Calculations on orthorhombic yttrium scandium copper germanide Y$_{2}$ScCu$_{4}$Ge$_{4}$ (Immm, #71) with DFT-r2SCAN yield a net magnetic moment of 0.00 μB per atom.
With DFT-r2SCAN, we obtain for the (31-1) face of monoclinic copper cadmium aluminum sulfide CuCd$_{2}$AlS$_{4}$ (Cm, #8) a surface energy of 0.45 J/m².
Calculations on G-type Ce$_{2}$O$_{7}$Si$_{2}$ with DFT-r2SCAN (remark: the magnetic order is undecided) yield a largest atomic moment of 0.95 μB, a magnetisation of 0.15 T and a lead of parallel spins over the best other order of 0.0 meV per magnetic atom.
Calculations on cubic cesium vanadium selenide Cs$_{3}$VSe$_{4}$ (I-43m, #217) with DFT-r2SCAN yield a formation energy of -1.26 eV per atom.
With DFT-r2SCAN, we obtain for the (331) face of cubic Zr-Tc-Al compound Zr$_{2}$TcAl (Fm-3m, #225) a work function of 3.92 eV.
With DFT-r2SCAN, we obtain for monoclinic Zr-Cu compound ZrCu (Cm, #8) a volume of 17.4 Å³ per atom.
With the study of adsorption in HSE06+D4 (starting from r²SCAN's structures), we obtain for the (010) face of orthorhombic scandium molybdenum oxide Sc$_{2}$Mo$_{3}$O$_{12}$ (Pbcn, #60) an adsorption energy of OH by HSE06+D4 of 2.65 eV.
With DFT-r2SCAN, we obtain for V15SbP64 (C2) a density of 3.55 g/cm³, an energy above competing phases of 27 meV/atom and a cohesive energy of 4.01 eV/atom.
With DFT-r2SCAN, we obtain for cubic Nb-Ru-Zn compound Nb$_{6}$RuZn (Pm-3, #200) a shear modulus of 83 GPa and a Young's modulus of 218 GPa.
Calculations on cubic hafnium nitride Hf$_{4}$N (Pm-3m, #221) with DFT-r2SCAN yield a volume of 18.2 Å³ per atom.
Calculations on the (001) face of tetragonal Ag$_{2}$HgSiTe$_{4}$ (I-42m, #121) with the study of adsorption in HSE06 (starting from r²SCAN+rVV10's structures) yield an adsorption energy of O by HSE06 of 0.95 eV, an adsorption energy of S by HSE06 of 1.03 eV and an adsorption energy of O less that of S by HSE06 of -0.09 eV.
With r²SCAN+rVV10, we obtain for hexagonal AsSc$_{2}$Se (P6$_{3}$/mmc, #194) a bulk modulus of 92 GPa.
With the study of a defect (r²SCAN+rVV10, against HSE06's band edges), we obtain for the N$_{Te}$ defect in rhombohedral ordered Sn$_{0.125}$Ge$_{0.875}$Te (R3m, #160) a defect's formation energy in mid-gap, under the growth that favours it of 2.43 eV.
Calculations on FeCo3Al2 (P4/mmm) with DFT-r2SCAN yield a mean energy of a set of vacancies of 1.51 eV.
Calculations on rhombohedral zirconium platinum tin silicide Zr$_{30}$PtSn$_{18}$Si$_{5}$ (R-3m, #166) with DFT-r2SCAN yield a density of 7.51 g/cm³, an energy above competing phases of 5 meV/atom, a cohesive energy of 5.56 eV/atom and a states at Fermi level of 0.56 per eV per atom.
With DFT-r2SCAN, we obtain for L11 PdPt (R-3m) a shear modulus of 58 GPa and a Young's modulus of 160 GPa.
With DFT-r2SCAN, we obtain for tetragonal manganese aluminum silicide Mn$_{5}$Al$_{2}$Si (I4/mmm, #139) a net magnetic moment of 0.00 μB per atom.
Calculations on a neutral O vacancy in Ba3ZnNb2O9 (Cmmm) (O-rich) with DFT-r2SCAN yield a formation energy of 4.91 eV.
Calculations on Ca2Al3Ge (Cm) with DFT-r2SCAN yield a volume of 22.0 Å³ per atom.
With DFT-r2SCAN, we obtain for monoclinic CaFeLaO$_{6}$Ti (Pc, #7) a density of 5.37 g/cm³, an energy above competing phases of 17 meV/atom and a cohesive energy of 6.34 eV/atom.
Calculations on rhombohedral As$_{2}$GeSe$_{4}$ (R-3m, #166) with DFT-HSE06 yield a theoretical band gap of 0.83 eV.
With r²SCAN+rVV10, we obtain for tetragonal Ba$_{3}$GeO$_{5}$ (I4/mcm, #140) a formation energy of -2.81 eV per atom.
Calculations on the (100) surface of MgGa (I41/a) with RPBE yield an adsorption energy of H by RPBE of 0.21 eV.
Calculations on cubic BaCaMoO$_{6}$Sr (F-43m, #216) with DFT-HSE06 yield a volume of 14.3 Å³ per atom.
With optB86b-vdW, we obtain for cubic rubidium silver bismuth chloride Rb$_{2}$AgBiCl$_{6}$ (Fm-3m, #225) a theoretical band gap of 1.70 eV.
With DFT-r2SCAN, we obtain for the (201) face of orthorhombic bismuth copper sulfide BiCuS (Pnma, #62) a surface energy of 0.31 J/m².
Calculations on the (100) face of orthorhombic In$_{3}$Ni$_{5}$PbRhSn$_{2}$ (Pmm2, #25) with BEEF-vdW, on RPBE's structures yield an adsorption energy of H by BEEF-vdW of -0.49 eV, an adsorption energy of S by BEEF-vdW of -1.34 eV and an adsorption energy of H less that of S by BEEF-vdW of 0.86 eV.
With DFT-r2SCAN, we obtain for orthorhombic barium magnesium oxide BaMgO$_{2}$ (Pnma, #62) a volume of 14.9 Å³ per atom.
Calculations on Ti6CN (P-31c) with a calculation of the electrons' pair interaction (RPA screening on LDA's bands) yield a screened Coulomb repulsion μ of 0.39.
Calculations on tetragonal copper beryllium tin telluride Cu$_{2}$BeSnTe$_{4}$ (I-4, #82) with r²SCAN+rVV10 yield a density of 5.94 g/cm³, an energy above competing phases of 16 meV/atom and a cohesive energy of 3.41 eV/atom.
Calculations on the H$_{i}$ defect in orthorhombic Cd$_{2}$SeTe$_{2}$Zn (Cmc2$_{1}$, #36) with r²SCAN+rVV10 yield a volume that one added H atom takes up of 21.5 Å³ and a change of the cell's net moment with one H atom added of 0.00 μB.
With r²SCAN+rVV10, we obtain for rhombohedral BiPo$_{3}$Tm (R-3m, #166) (spin polarization neglected) a formation energy of -0.69 eV per atom.